DFT results

non-crystalline Si₃N₄ with surface concentrations [NH₂] = 4.3 nm⁻² and [NH] = 4.3 nm⁻², etch step (*N)2SiF2 + HF(g) → (*N)SiF3 + *NH (HF breaking the Si-N back bond, with a neighbouring group of the surface as the proton's relay; once the site has reacted with 1 HF; the site also has a dative bond to *NH), at the Si that starts bonded to F at 1.64, F at 1.68, N at 1.86, N at 1.96 and N at 1.97 Å, whose 1.86 Å bond breaks, 1.16 nm² cell; r²SCAN+rVV10 (remark: this method missed its lab check on barriers; its edge-sharing tetrahedra may be unusually reactive; one patch of a glass that a learned potential made; one site of one small amorphous model; other bonds change too; the surface is metastable, as it has a lower form); reverse barrier 4.37 eV
α-quartz SiO₂(0001) with 9.7 OH per nm², all in geminal Si(OH)2 pairs, etch step (*O)2SiF2 + HCl(g) → (*O)SiClF2 + *OH (HCl breaking the Si-O back bond), 1.44 nm² cell; rev-vdW-DF2//r²SCAN+rVV10 (remark: r2SCAN+rVV10 missed its lab check on barriers; a higher saddle may lie on the way; the saddle covers only a later part of the step; the saddle covers only part of the step); reverse barrier 0.41 eV
vacant O site near the interface of orthorhombic-phase Hf₀.₅Zr₀.₅O₂(100) on amorphous Al₂O₃, 0.7 Å into the amorphous Al2O3 from interface 1, total charge +2, reaction: H in the O vacancy + H on a nearby anion → the vacancy + H2; DFT-r2SCAN (remark: one path at one site in one model; not checked against measurements); reverse barrier 0.20 eV
Si dangling bond back-bonded to two N and one O near the Si₄O₅N₂/Si(001) interface, 4.1 Å into the amorphous Si4O5N2 from interface 1, total charge 0, reaction: Si• + NH3 → Si-NH2 + H; DFT-HSE06 (remark: one path at one site in one model; the bonds that change differ from those named; not checked against measurements); reverse barrier 0.18 eV